Simulation summary

r²SCAN+rVV10 gives FeNdTe₃ (Pmc2₁) a V/N of 28.7 Å^3/atom. DFT-r2SCAN gives RuCo₄Y₄CaC₅ (P4₂/m) a bulk elastic modulus of 126 GPa. In the lab, Fe3O4 (magnetite) shows a saturation moment per atom of 0.6 μB (extrapolated to 0 K). r²SCAN+U gives h-ferrosoferric oxide (Cmcm) a total magnetic moment per atom of 0.00 μB per atom. DFT-r2SCAN gives chromium monotelluride(101̄0) (P6₃/mmc) a surface energy σ of 0.48 J m-2. r²SCAN+DMFT at 600 K with a fixed double counting, paramagnetic gives AlRuMnTi (F4̄3m) (double counting: fixed, bands: r2scan, kelvin: 600) a DMFT bandgap E_g in the PM phase of 0.0 eV, a maximum single-axis long-lived local moment of the paramagnetic phase from DMFT of 1.94 Bohr magnetons and a largest equal-time local moment ⟨m_z²⟩^(1/2) from dynamical mean-field theory (DMFT) of 2.56 Bohr magnetons. DFT-r2SCAN gives Fe₄SrSi₂P₂ (P4/mmm) a formation energy of -0.50 eV/atom. DFT-r2SCAN predicts that Sr₂O₅S (C2/m) has a V/N of 15.4 Å^3/atom. r²SCAN+rVV10 gives La4Tc3O10(OH)4 (C2) a formation energy of -2.39 eV/atom. DFT-PBEsol gives Mn2Ga2Sn3Si2 (I4/mmm) a V/N of 17.8 Å^3/atom. PBEsol+DMFT at 300 K with a fixed double counting gives CoLuC (P4₂/mmc) (double counting: fixed, bands: pbesol, kelvin: 300) a relative DMFT spectral weight of the magnetic ions at the poorer gap edge (taken as 0 for no gap or a gap set by a wide band) of 0.00 %. r²SCAN+U predicts that FeVO₄H₂ (Pm) has a formation energy of -1.74 eV/atom. DFT-r2SCAN gives Sr2Lu2O5 (P2/c) a formation energy of -3.37 eV/atom. DFT-r2SCAN gives Pd₅V (P4/mmm) a mass per unit volume of 11.01 g/cm³, an E_compound − E_competing phases of 12 meV per atom, a cohesive energy of the solid of 4.41 eV/atom and a N(E_F) of 0.94 per eV per atom. DFT-HSE06 predicts that V₃Mg₄O₇ (R3̄) has a formation energy of -2.67 eV/atom. r²SCAN+rVV10 predicts that Al₂FeNiS₅ (C2) has a formation energy of -0.87 eV/atom. DFT-r2SCAN predicts that Ni₁₁Co₄La₃ (Cmmm) has a shear modulus of elasticity of 52 GPa and a Young's modulus of 139 GPa. DFT-r2SCAN predicts that Al2MoO6 (P21/c) has a formation energy of -2.74 eV/atom. DFT-HSE06 predicts that scheelite-type scandium vanadate (I4₁/a) (wavelength: 589) has a real part of the complex refractive index at 589 nm from HSE06 bands of 2.33 and a HSE06 birefringence at 589 nm of 0.188. r²SCAN+DMFT at 600 K with a fixed double counting, paramagnetic predicts that Al₅Mn₈V₁₁ (C2/m) has a DMFT bandgap E_g in the PM phase of 0.0 eV, a largest equal-time local moment ⟨m_z²⟩^(1/2) from dynamical mean-field theory (DMFT) of 2.19 Bohr magnetons and a maximum single-axis long-lived local moment of the paramagnetic phase from DMFT of 0.94 Bohr magnetons. r²SCAN+rVV10 predicts that C₅H₄O₃N₂S₂ (P1̄) has a total magnetic moment per atom of 0.00 μB per atom. DFT-r2SCAN gives YBa₃N₃ (Pnma) a calculated bandgap of 1.45 eV. r²SCAN+rVV10 gives ScCsO₂ (I4̄2d) a V/N of 20.3 Å^3/atom. DFT-r2SCAN predicts that PdCoSr (P3̄m1) (remark: the magnetic order is undecided) has a total magnetic moment per atom of 0.63 μB per atom. DFT-r2SCAN predicts that Sn₄MnTi (P6₂22) has a V/N of 21.8 Å^3/atom.